We ran SevenNet-0 (machine-learned potential) on tetragonal Sr$_2$Rh$_4$NiP$_3$ (P$\bar{4}$m2) (+1% biaxial strain in the (100) plane) and found that its E$_{strain}$ is 1.228 meV atom⁻¹ and its direction-averaged in-plane stress σ$_{ip}$ (positive for tension) is 1.142 GPa.
We ran hybrid DFT (HSE06) on monoclinic ZnN$_6$ (C2) (+1.6% biaxial strain in the (010) plane) and found that its a-axis lattice constant is 11.35 Å, its b-axis lattice constant is 5.675 Å, its cell length c is 7.349 Å, its crystal density is 2.334 g cm⁻³, its mean nearest-neighbor separation is 1.281 Å and its distance from nitrogen to the closest atom in its first coordination shell is 1.133 Å.
We ran evGW@r2SCAN on tetragonal TiSnS$_4$ (P$\bar{4}$m2) and found that its theoretical direct gap E$_g$,dir is 1.845 eV.
We ran DFT (r2SCAN) on monoclinic VCr$_2$ (P2$_1$/m) and found that its theoretical energy gap is 0.00 eV.
When monoclinic WRu$_3$O$_8$ (C2/m) (at 5 GPa) is calculated with PBEsol+DMFT, the max. long-lived d moment (PM state) is 0.523 Bohr magnetons, the largest instantaneous d-shell moment m$_{inst}$ is 1.571 Bohr magnetons and the quasiparticle mass enhancement factor m*/m$_b$ is 1.526.
When monoclinic Ir$_2$NiAg$_3$ (C2/m) is calculated with hybrid DFT (HSE06), the DOS within ~0.2 eV of E$_F$ is 0.500 states/eV per atom.
We ran PET-OMat-S (machine-learned potential) on monoclinic Nb$_2$WReS$_8$ (Pm) (remark: doubtful: it includes the strain energy of another functional's geometry) and found that its heat of formation is -0.88 eV atom⁻¹.
When tetragonal CaGa$_2$S$_4$ (I422) is calculated with GW (G0W0 from HSE06), the theoretical energy gap is 4.63 eV. In the lab, CaGa2S4 (orthorhombic, Fddd) shows a band gap of 4.2 eV.
When trigonal NbMoCdC (P$\bar{3}$m1) is calculated with hybrid DFT (HSE06) (remark: doubtful: it includes the strain energy of another functional's geometry), the heat of formation is -0.20 eV atom⁻¹.
We ran PET-OMat-S (machine-learned potential) on monoclinic Lu$_6$P$_3$As$_2$Bi (C2/m) and found that its volume is 23.3 A^3/atom.
When orthorhombic Cu$_4$ZnCdAl$_2$Te$_8$ (Amm2) (-1% biaxial strain in the (001) plane) is calculated with DFT (r2SCAN), the a-axis lattice constant is 8.447 Å, the b-axis lattice constant is 8.432 Å, the cell length c is 12.40 Å, the crystal density is 5.665 g cm⁻³, the mean nearest-neighbor separation is 2.591 Å and the distance from cadmium to the closest atom in its first coordination shell is 2.786 Å.
We ran DFT (r2SCAN) on monoclinic CoTa$_2$Ge$_2$ (C2/m) and found that its DOS within ~0.2 eV of E$_F$ is 0.567 states/eV per atom.
We ran PBEsol+SOC on tetragonal CaCoSn (P4/nmm) and found that its net magnetic moment μ is 0.19 Bohr magnetons per atom.
We ran hybrid DFT (HSE06) on Cu3AgZn2Si2Te8 (C2) and found that its theoretical direct gap E$_g$,dir is 1.070 eV.
We ran DFT (PBEsol) on tetragonal Ni$_5$AgP (P4/mmm) and found that its reflectivity at 589 nm is 59.88 %, its RI at 589 nm is 2.361, its extinction coefficient at 589 nm is 3.499, its RI at 193 nm is 1.560 and its extinction coefficient at 193 nm is 1.744.
When MgBe3Se4 (P-43m) (-1.5% biaxial strain in the (001) plane) is calculated with DFT (r2SCAN), the hole effective mass m$_h$* harmonically averaged over directions is 0.468 mₑ, the E$_{strain}$ is 3.139 meV atom⁻¹ and the direction-averaged in-plane stress σ$_{ip}$ (positive for tension) is -1.727 GPa.
We ran DFT (PBEsol) on tetragonal Ca$_2$Ag$_4$Zn$_3$Ga (P$\bar{4}$m2) and found that its heat of formation is -0.22 eV atom⁻¹.
When monoclinic C$_{30}$H$_{18}$ (P2$_1$/c) (at 4 GPa) is calculated with rVV10, the electron band mass is 1.52 mₑ.
We ran DFT (PBEsol) on orthorhombic MgCd$_2$Te$_3$ (C222) (C222 order with 13% unlike pairs) and found that its energy relative to the C2 ordering is -1.299 meV atom⁻¹.
When triclinic C$_{16}$H$_{14}$IN$_3$Te$_2$ (P1) is calculated with r2SCAN+rVV10 (remark: doubtful: the cell isn't fully relaxed), the theoretical direct gap E$_g$,dir is 2.376 eV.
When monoclinic BaMnSb$_2$O$_8$ (C2/m) is calculated with hybrid DFT (HSE06), the theoretical energy gap is 3.30 eV.
When monoclinic W$_2$AlInS$_8$ (Cm) is calculated with DFT (r2SCAN), the hole effective mass m$_h$* harmonically averaged over directions is 0.464 mₑ and the median photon energy of the optical transitions is 2.338 eV.
We ran DFT (PBEsol) on tetragonal Dy$_2$CuGa (P4/mmm) (-1.5% uniaxial strain along [001]) (remark: not the ground state) and found that its theoretical energy gap is 0.00 eV.
When CO2 (R-3c) (at 1 GPa) is calculated with HSE06+D3, the a-axis lattice constant is 9.734 Å, the cell length c is 12.02 Å, the crystal density is 1.779 g cm⁻³, the mean nearest-neighbor separation is 1.161 Å, the distance from oxygen to the closest atom in its first coordination shell is 1.161 Å and the longest O–X distance (X = first-shell neighbor) is 1.161 Å. In the lab, CO2 (solid, Pa-3) at ambient pressure shows a density of 1.53 g/cm³.